The reaction O-[C4H12NSi]* + HfCl4 → O-HfCl3* + [C4H12NSi]Cl* at a full inhibitor layer of bis(dimethylamino)dimethylsilane (bound by SiMe2(NMe2)2 + H* → SiC4H12N* + C2H7N; 2.0 per nm²), less one molecule per cell, on a-TiO2 with an OH site density of 4.1 sites/nm² (at a gas pressure of 10 Pa, in a 1.46 nm² simulation cell) was studied in transition-state theory on HSE06-D3(BJ)//r2SCAN+rVV10 (remark: not checked against measurements; a higher saddle may lie on the way; one patch of a glass that a learned potential made; the product can fall back, so it assumes a further step that takes 1 s; with estimated vibrations), where its log10 of the net rate per site in s⁻¹, ignoring competing reactions (150 °C) equals -12.9, its log10 of the net rate per site in s⁻¹, ignoring competing reactions (250 °C) equals -10.5 and its log10 of the net rate per site in s⁻¹, ignoring competing reactions (350 °C) equals -8.8.
A surface O atom (bonded to H and Hf, and to Si of the adsorbate; donating an H bond to O; 0.1 Å below the adsorbate-free surface's top heavy atom) beside intact adsorbed Si2Cl6 on hydroxylated monoclinic HfO2(-111) surface (2.3 terminal OH/nm², 2.3 bridging OH/nm²) (areal coverage of 0.76 per square nanometer) was studied in r2SCAN ΔSCF on r2SCAN+rVV10 geometries (remark: its lab check passed, but had no case like this; partly dissociated, with a bond stretched by over 18%; at best metastable, as a reacted form is lower), where its core-level O 1s binding energy (from the vacuum level of the adsorbate-free surface, calibrated to one measured line) equals 536.85 eV, its core-level O 1s binding-energy shift (relative to the substrate's own line) equals 1.65 eV, its initial-state part of the O 1s shift (relative to the substrate's own line) equals 0.64 eV and its final-state (screening) part of the O 1s shift (relative to the substrate's own line) equals 1.01 eV.
the ligand-exchange pathway from Pt(CH3)2(CO)2 + AlCl3 to Pt(CH3)Cl(CO)2 + Al(CH3)Cl2 in the gas phase was studied in transition-state theory with Eckart tunneling on PBE0-D3(BJ)//ωB97X-D3(BJ) (remark: not checked against measurements; overstated, as the saddle lies below the reactants), where its log10 of the rate constant in cm³ molecule⁻¹ s⁻¹ (100 °C, high-pressure limit) equals -16.5, its log10 of the rate constant in cm³ molecule⁻¹ s⁻¹ (200 °C, high-pressure limit) equals -16.3, its log10 of the rate constant in cm³ molecule⁻¹ s⁻¹ (300 °C, high-pressure limit) equals -16.1 and its log10 of the rate constant in cm³ molecule⁻¹ s⁻¹ (400 °C, high-pressure limit) equals -16.0.
A Si atom (in H8NSi3; bonded to 3 H and N; Si-N 1.77 Å) of reacted trisilylamine (split into H8NSi3 (on O and Zn) and H (on Ga)) on pristine am-InGaZnO4 surface (areal coverage of 0.86 per square nanometer) was studied in r2SCAN+rVV10 (remark: one small patch, and a learned potential made the glass; other products may be lower), where its shortest bond length Si-H equals 1.48 Å, its longest bond length Si-H equals 1.49 Å and its height above the adsorbate-free surface's top heavy atom equals 0.9 Å.